When P_S in copper(I) sulfide (Cu2S) (P43212) (doped with 25% phosphorus) is calculated with r²SCAN, the lattice constant a is 3.986 Å, the lattice constant c is 11.01 Å, the mean distance from the doped site to its 6 nearest neighbours is 2.278 Å and the change in volume per atom is 0.159 %.
When a neutral Si-on-Pd antisite in RuPdSi4 (R-3m) (24-atom cell, from the pure elements) is calculated with GGA-PBE (remark: doubtful: it includes the strain energy of another functional's geometry), the formation energy is 1.56 eV.
We ran DFT-LDA on a neutral Nb vacancy in BaTaNb2O6 (Amm2) (30-atom cell, from the pure elements) (remark: doubtful) and found that its formation energy is 0.28 eV.
We ran LAK on Ti2TaPd3Si3 (Amm2) (remark: doubtful: it includes the strain energy of another functional's geometry) and found that its formation energy is -0.62 eV/atom.
When a sheet of Mo4S6TeSe is calculated with DFT-LDA (remark: doubtful: it includes the strain energy of another functional's geometry), the energy of mixing from Mo2S3Se and Mo2S3Te as such sheets is 1.856 meV/atom.
We ran rev-vdW-DF2 on a two-dimensional crystal of Bi2Te2Se (R-3m) (2L) and found that its ionization energy is 5.25 eV.
We ran CHGNet 0.3.0 (machine-learned potential) on ordered W0.5Mo0.5NbO5 (P-4m2) and found that its bulk modulus is 52 GPa.
When the 3R-LaCuO2 (11-20) surface (d_slab = 3.8 Å) is calculated with GGA-PBEsol, the ionization energy is 4.12 eV.
When AlGaP2 (P-4m2) is calculated with GFN1-xTB (tight binding), the energy of mixing from GaP and AlP in the F-43m structure is -46.37 meV/atom.
When the orthorhombic platinum silicide (100) surface (d_slab = 5.7 Å) is calculated with GGA-PBE, the density of states within about 0.2 eV of the Fermi level is 0.566 states/eV per atom.
We ran GGA-PBEsol on the (11-20) surface of R8 Ge (R-3) (6.2 Å film, hydrogen-capped) and found that its ionization energy is 4.72 eV.
In the lab, bulk PbSe (rocksalt, Fm-3m) shows a smallest direct gap of 0.29 eV (300 K). We ran PBE0@PBE on a two-dimensional crystal of lead selenide (PbSe) (Cmcm) (2L) and found that its theoretical smallest direct gap is 2.210 eV.
When a (0001) slab of cobalt (Co) (approximately 10 Å thick, with Pd on the outermost Co sites) is calculated with GGA-PBE, the work function is 4.98 eV.
When ordered Hf0.8Zr0.2N (Immm) is calculated with PW91, the density of states within about 0.4 eV of the Fermi level is 0.300 states/eV per atom.
When ordered In0.75Al0.25As (Cm) is calculated with DFT-LDA (remark: doubtful: the gap is so narrow that the bands may be crossed or inverted), the theoretical band gap is 0.14 eV.
We ran PET-OMat-S (machine-learned potential) on neutral H_i in MgCdZnS3 (P3m1) (supercell size: 24 atoms, reference: pure elements) and found that its formation energy is 1.57 eV.
We ran optB88-vdW on the NiFe (11-20) surface (P-6m2) (d_slab = 7.4 Å) and found that its net magnetic moment is 1.69 μB/atom.
When a two-dimensional crystal of gallium selenide (GaSe) is calculated with GGA-PBE, the theoretical band gap is 2.16 eV.
When neutral Vac_Rh in IrRh4Al5 (P4/m) (calculated in a cell of 30 atoms) is calculated with GGA-PBEsol, the mean outward shift of the defect site's first shell of neighbours is -0.105 Å and the largest shift of a host atom is 0.111 Å.
We ran DFT-LDA on a two-dimensional crystal of SnPtSe4 (C2/m) (1 monolayer) and found that its theoretical band gap is 0.71 eV.
When NiSi3P4 (I-42m) is calculated with PBE0, the theoretical widest gap near the Fermi level is 1.657 eV and the theoretical gap between filled and empty levels is 1.657 eV.
We ran DFT-LDA on neutral Ti_Mn in TiCo2Mn (Fm-3m) (calculated in a cell of 32 atoms) and found that its density of states within about 0.4 eV of the Fermi level is 0.790 states/eV per atom, its spin polarisation near the Fermi level is 0.29 %, its net spin moment of the cell is 33.25 μB and its largest spin moment on one atom is 2.787 μB.
We ran GGA-PBEsol on a (001) film of NiSi (about 9 Å thick, with Ir for the outermost Ni) and found that its work function is 4.91 eV.
We ran DFT-LDA on a (10-10) slab of indium phosphide (InP) (approximately 10 Å thick, with As on the outermost P sites) (remark: doubtful) and found that its density of states within about 0.2 eV of the Fermi level is 0.441 states/eV per atom.
We ran PET-OMat-S+D3(BJ) (machine-learned potential) on a neutral Te-on-Se antisite (6-fold site) in a sheet of Sb4SSe2Te3 (20-atom cell, from the pure elements) and found that its formation energy is 0.37 eV.
We ran DFT-LDA on a two-dimensional crystal of SnSTe (Pm) (2L) and found that its density of states within about 0.2 eV of the Fermi level is 0.339 states/eV per atom.
In experiments on GaP (F-43m), the surface energy is 0.94 J/m² ((110) face, fracture energy, fracture experiments). When the wurtzite gallium phosphide (11-20) surface (d_slab = 3.8 Å) is calculated with optB88-vdW (remark: doubtful: it includes the strain energy of another functional's geometry), the surface energy is 0.74 J/m2.
We ran GGA-PBE on N_C (next to 3 Si and 1 Sn) in ordered Sn0.5Si0.5C (P3m1) (1 out of 16) and found that its lattice constant a is 3.352 Å, its lattice constant c is 10.99 Å, its mean distance from the doped site to its 4 nearest neighbours is 2.109 Å and its change in volume per atom is -0.052 %.
When the VCoSi (110) surface (F-43m) (d_slab = 9.5 Å) is calculated with DFT-LDA (remark: doubtful: it includes the strain energy of another functional's geometry), the surface energy is 3.11 J/m2.
When Sn3SSe5 (R3) is calculated with PET-OMat-S+D3(BJ) (machine-learned potential) (remark: without LO-TO splitting), the highest zone-center phonon frequency is 279 cm-1.
We ran HSE06@PBE on a two-dimensional crystal of ordered W0.5Mo0.5S2 (C2/m) (2L) and found that its ionization energy is 5.56 eV.
When the (110) surface of L10 PtFe (P4/mmm) (5.7 Å film) is calculated with GGA-PBE, the density of states within about 0.2 eV of the Fermi level is 0.982 states/eV per atom, the spin polarisation near the Fermi level is -51.76 % and the largest spin moment on one atom is 3.151 μB.